DFT results

Formula & Symmetry & Case & Functional & Remark & Result & expt. \\
\hline
K$_{5}$LiIn$_{2}$NHS$_{5}$ & No. 2 & - & r²SCAN+rVV10 & - & modulus of rigidity 10 GPa; Young's modulus E 26 GPa & - \\
Ti2Be3Ga & P63/mmc & (11-23) surface & DFT-r2SCAN & - & surface energy per unit area 2.35 J/m^2 & - \\
(110)-oriented SiO$_{2}$ surface & No. 122 & - & DFT-r2SCAN & - & surface energy per unit area 2.27 J/m^2 & SiO2 (phase not stated): mean surface energy = 0.287 J/m² \\
Y3O2 & Immm & - & DFT-r2SCAN & - & theoretical density 5.63 g/cm³; energy above the convex hull of competing phases 186 meV/atom; cohesive energy 6.00 eV/atom; DOS at E$_{F}$ 0.55 per eV per atom & - \\
Lu2Sn2O7 & Fd-3m & neutral O vacancy & DFT-r2SCAN & - & net magnetic moment of the vacancy supercell relative to the pristine supercell 0.00 Bohr magnetons & - \\
RaLaSiO2N2H & Pnma & - & r²SCAN+rVV10 & - & formation enthalpy -2.10 eV/atom & - \\
Ti$_{2}$TaC$_{2}$Bi & No. 194 & - & DFT-r2SCAN & - & cell volume per atom 14.1 Å³ per atom & - \\
(001)-oriented YThSi$_{2}$ surface & No. 15 & - & RPBE & on (001), next to Si, Th and Y & RPBE activation energy for N$_{2}$* dissociation 0.58 eV; DFT-RPBE transition state energy for dissociative chemisorption of N$_{2}$ -0.06 eV; E$_{ads}$(dissociated N$_{2}$, adjacent fragments, RPBE) -2.18 eV & - \\
NaP$_{3}$H$_{2}$ & No. 9 & - & DFT-HSE06 & - & calculated energy gap 2.68 eV & - \\
Be$_{5}$TiN$_{4}$ & No. 58 & - & DFT-r2SCAN & - & compression modulus 229 GPa & - \\
GeSi$_{4}$H$_{2}$Br & No. 12 & - & r²SCAN+rVV10 & - & formation enthalpy -0.09 eV/atom & - \\
α-OsP$_{4}$ & - & - & DFT-r2SCAN & - & calculated energy gap 0.83 eV & band gap = 0.4 eV (r, CdP4 type, powder, 300 to 500 K, thermal gap, twice the resistivity activation energy, resistivity vs temperature) \\
Sr$_{3}$P$_{2}$H$_{4}$ & No. 166 & - & r²SCAN+rVV10 & - & net magnetic moment μ 0.00 μ_B/atom & - \\
Zr$_{8}$Sn & No. 139 & face: (0 0 1) & DFT-r2SCAN & - & area-weighted mean surface energy from the Wulff construction 1.59 J/m^2; surface area fraction of the dominant form on the equilibrium crystal shape 41 %; ECS flatness 1; elongation of the equilibrium morphology 1.03; sphericity of the equilibrium crystal shape 0.94; ΔE$_{f}$ (5 nm particle) 0.135 eV/atom & - \\
NiSi2 & Fm-3m & - & DFT (LDA) & - & theoretical density 4.99 g/cm³; energy above the convex hull of competing phases -42 meV/atom; DOS at E$_{F}$ 0.28 per eV per atom & density = 4.84 g/cm³ (C1 (CaF2 type)) \\
Tm3Pt3Ga8 & Immm & (110) surface & DFT-r2SCAN & - & vacuum work function 3.72 eV & - \\
Sr$_{3}$GeN$_{3}$ & No. 148 & - & G0W0 from r²SCAN (with r²SCAN's spin-orbit coupling added) & - & calculated minimum direct band gap (G0W0+SOC) 1.23 eV; calculated direct QP gap minus fundamental QP gap (G_0W_0, SOC included) 0.29 eV & - \\
(100)-oriented SrLa$_{2}$Al$_{3}$O$_{9}$ surface & No. 123 & - & DFT-r2SCAN & - & surface energy per unit area 1.39 J/m^2 & - \\
Ru2O5 & C2/c & (100) surface & DFT-r2SCAN & - & vacuum work function 6.72 eV & - \\
VS & No. 59 & - & r²SCAN+rVV10 & - & spin-spiral energy gain over the lowest collinear state 0.0 meV per magnetic atom; spin rotation per unit length along the spiral propagation direction 0 ° per nm; angle away from parallel or antiparallel alignment for the spiral's nearest rotating spins 0.00 deg; fraction of the spin-twist energy cost canceled by competing exchange interactions 25 % & - \\
Nd2SiO5 & C2/c & - & DFT-r2SCAN & - & modulus of rigidity 55 GPa; Young's modulus E 135 GPa & - \\
Pd$_{3}$Ag & No. 221 & - & DFT-r2SCAN & the magnetic order is undecided & largest local moment 0.20 Bohr magnetons; volume magnetization μ$_{0M}$ 0.11 T; abs((N_↑ − N_↓)/(N_↑ + N_↓)) at E$_{F}$ 15 %; energy of the lowest non-ferromagnetic order relative to the ferromagnetic state 1 meV per magnetic atom & - \\
Ni2P & P-62m & (11-21) surface & DFT-r2SCAN & on the second side of (11−21), nearest to Ni & r²SCAN barrier height E$_{b}$ for dissociative chemisorption of gaseous H$_{2}$O 0.76 eV; dissociation barrier of adsorbed H$_{2}$O (r2SCAN) 1.21 eV; H$_{2}$O dissociation TS energy (r2SCAN) 0.76 eV & - \\
NaY2Rh2O7 & Cmc21 & (100) surface & DFT-r2SCAN & on (100), O next to Y, H to O & adsorption energy ΔE$_{ads}$ of H$_{2}$O dissociated into neighboring fragments, calculated with r2SCAN -0.65 eV & - \\
Hf$_{2}$O$_{3}$Te & No. 14 & - & DFT-HSE06 & - & calculated energy gap 1.71 eV & - \\
(011)-oriented Hf$_{3}$Ir$_{2}$CuInSb$_{2}$ surface & No. 44 & - & DFT-r2SCAN & may be polar & surface energy per unit area 1.91 J/m^2 & - \\
Y$_{3}$Pd$_{7}$Si$_{9}$ & No. 5 & - & DFT-r2SCAN & - & formation enthalpy -0.72 eV/atom & - \\
(101)-oriented ZrCuSiAs-type LaZnAsO surface & - & - & r²SCAN+rVV10 & - & surface energy per unit area 1.03 J/m^2 & - \\
LaEuN$_{3}$ & No. 63 & - & DFT-r2SCAN & - & formation enthalpy -1.08 eV/atom & - \\
Ca$_{2}$Cu$_{6}$Pt$_{7}$AuO$_{24}$ & No. 2 & - & r²SCAN+U & - & modulus of rigidity 78 GPa; Young's modulus E 208 GPa & - \\
Gd2Si2O7 & P21/c & - & DFT-r2SCAN & - & compression modulus 113 GPa & - \\
Cs$_{2}$Ba$_{2}$SrO$_{4}$ & No. 164 & - & r²SCAN+rVV10 & - & formation enthalpy -2.31 eV/atom & - \\